WC predicts that Al$_2$GaV$_5$ (I4/mmm) (remark: doubtful: it includes the strain energy of another functional's geometry) has a heat of formation of -0.17 eV atom⁻¹.
rev-vdW-DF2 gives CdSbO$_2$Cl (P2$_1$/m) (remark: doubtful: it includes the strain energy of another functional's geometry) a heat of formation of -1.40 eV atom⁻¹.
r²SCAN predicts that Zn$_5$Hg$_2$S$_6$Se (Cm) has a heat of formation of -0.75 eV atom⁻¹.
r2SCAN+rVV10 gives CaSr$_8$ (I4/mmm) a heat of formation of 0.01 eV atom⁻¹.
optB88-vdW predicts that Ag2CdSiS3Te (Cm) (remark: doubtful: it includes the strain energy of another functional's geometry) has a heat of formation of -0.42 eV atom⁻¹.
PBEsol predicts that Fe8Sn (I4/mmm) has a heat of formation of 0.07 eV atom⁻¹.
PET-OMAD-S (machine-learned potential) gives Sc$_{10}$SbAs$_7$Se$_2$ (Pm) a heat of formation of -1.46 eV atom⁻¹.
r2SCAN+D3(BJ) gives Ni2CuTeS5 (Cm) a heat of formation of -0.25 eV atom⁻¹.
OFR2 gives FeIr2Al4 (P4/mmm) (remark: doubtful: it includes the strain energy of another functional's geometry) a heat of formation of -0.65 eV atom⁻¹.
LDA gives In$_3$P$_2$Sb (Cmc2$_1$) (remark: doubtful: it includes the strain energy of another functional's geometry) a heat of formation of -0.14 eV atom⁻¹.
PBEsol gives Sn$_2$PbCaTe$_2$S$_2$ (Imma) a heat of formation of -0.67 eV atom⁻¹.
PET-OMat-S (machine-learned potential) predicts that GaCs$_6$BAs$_4$ (C2) (remark: doubtful: it relaxed to a cell whose proportions differ from the given one's by over 8%) has a heat of formation of -0.40 eV atom⁻¹.
r²SCAN gives PdBaP (I4$_1$md) a heat of formation of -1.04 eV atom⁻¹.
PBEsol gives Zn$_2$Hg$_3$CdS$_6$ (P3m1) a heat of formation of -0.45 eV atom⁻¹.
r2SCAN+D3(BJ)-ATM predicts that Zn$_2$Ca$_3$Sr$_2$ (C2/m) has a heat of formation of -0.10 eV atom⁻¹.
PBEsol predicts that LiNaCs$_2$Ge$_2$F$_{12}$ (C2) has a heat of formation of -2.77 eV atom⁻¹.